Calculated properties

## (11-20)-oriented trigonal LaYZn2In2 surface (space group P-3m1, No. 164), film 4.6 angstroms in thickness
r2SCAN+rVV10+SOC results
remark: doubtful: it includes the strain energy of another functional's geometry
surface energy σ: 1.28 J m-2

## monoclinic tungsten diarsenide (WAs2) (space group C2/m, No. 12)
HISS results
near-Fermi-level density of states (DOS, window half-width ≈ 0.4 eV): 0.233 states/eV per atom

## (1 0 0)-oriented orthorhombic ordered Mg0.4Zn0.6S surface (space group Imm2, No. 44), film 7.7 angstroms in thickness
r2SCAN+D4 results
ionisation energy: 6.45 eV

## orthorhombic silver aluminate (AgAlO2) (space group Pna2_1, No. 33), Ru_Ag, substituted fraction x = 1/8
DFT (PBEsol) results
substitution energy: 3.12 eV